First-principles data

Task: estimate the PBEsol result for a neutral copper-on-titanium antisite defect (Cu(Ti)) in tetragonal ZrTiPd₂Cu₂Al₂ (P4̄m2, No. 115) (32 atoms per supercell, pure elements as reference).
Answer: formation energy 1.53 eV

Task: estimate the PBEsol result for a neutral N vacancy (site 5 of 8) in Ga2AlB5N8 (Pm) (32-atom cell, from the pure elements).
Answer: formation energy 6.20 eV

Task: estimate the PBEsol result for a neutral missing nickel atom (V(Ni)) in tetragonal HfTiMoNi (P4mm, No. 99) (32 atoms per supercell, pure elements as reference).
Answer: formation energy 1.97 eV

Task: estimate the r2SCAN+D3(BJ) result for a neutral Bi vacancy (site 2 of 2) in InBi4Se7 (P-3m1) (36-atom cell, from the pure elements).
Answer: formation energy 2.67 eV

Task: estimate the r2SCAN+rVV10 result for a neutral sulfur-on-selenium antisite defect (S(Se)) in monoclinic MgZn₂S₂Se (Cm, No. 8) (36 atoms per supercell, pure elements as reference).
Answer: formation energy -0.41 eV

Q: What does PET-OMat-S (machine-learned potential) give for a neutral hafnium-on-nickel antisite defect (Hf(Ni)) (site 3 of 3) in monoclinic YHf₂Ni₉ (C2/m, No. 12) (36 atoms per supercell, pure elements as reference)?
A: The formation energy is 0.86 eV.

Q: What does vdW-DF2 give for the neutral lanthanum self-interstitial (Laᵢ) in monoclinic La₆GeBi₂Te₃ (C2/m, No. 12) (36 atoms per supercell, pure elements as reference) (remark: doubtful: it includes the strain energy of another functional's geometry)?
A: The formation energy is 4.29 eV.

Q: What does HSE06 give for a neutral palladium-on-tantalum antisite defect (Pd(Ta)) in tetragonal Ta₂Pd₉Au (P4/mmm, No. 123) (24 atoms per supercell, pure elements as reference) (remark: doubtful: it includes the strain energy of another functional's geometry)?
A: The formation energy is 2.28 eV.

Task: estimate the LDA result for a neutral missing oxygen atom (V(O)) (next to 1 Ag, 1 Pt and 2 Sc) in orthorhombic ScAgPtO₄ (Imma, No. 74) (28 atoms per supercell, pure elements as reference) (remark: doubtful: it includes the strain energy of another functional's geometry).
Answer: formation energy 3.26 eV

Q: What does MACE-MPA-0 (machine-learned potential) give for a neutral sulfur-on-selenium antisite defect (S(Se)) (site 2 of 4) in trigonal PtSSe (P3m1, No. 156) (36 atoms per supercell, pure elements as reference) (remark: doubtful: it includes the strain energy of another functional's geometry)?
A: The formation energy is -0.03 eV.

Task: estimate the PET-OMat-S (machine-learned potential) result for a neutral missing cadmium atom (V(Cd)) (site 2 of 2) in tetragonal Mg₃Cd₃Zn₂Se₈ (P4̄, No. 81) (32 atoms per supercell, pure elements as reference).
Answer: formation energy 3.21 eV

Task: estimate the r²SCAN result for a neutral missing titanium atom (V(Ti)) in tetragonal TiWMo₂Si₈ (P4/mmm, No. 123) (48 atoms per supercell, pure elements as reference).
Answer: formation energy 4.19 eV

Task: estimate the PBEsol result for a neutral Ca vacancy in CaCu4In (F-43m) (24-atom cell, from the pure elements).
Answer: formation energy 2.29 eV

Q: What does r²SCAN give for a neutral missing carbon atom (V(C)) (site 4 of 7) in monoclinic Sn₂Si₆C₇Ge (Cm, No. 8) (32 atoms per supercell, pure elements as reference)?
A: The formation energy is 1.11 eV.

Task: estimate the r²SCAN result for a neutral missing germanium atom (V(Ge)) (9-fold site) in trigonal TiTaGe (P31m, No. 157) (27 atoms per supercell, pure elements as reference).
Answer: formation energy 3.02 eV

Q: What does PET-MAD-S 1.6 (machine-learned potential) give for a neutral C interstitial in Ru6Pt (C2/m) (35-atom cell, Ru-rich)?
A: The formation energy is 0.54 eV.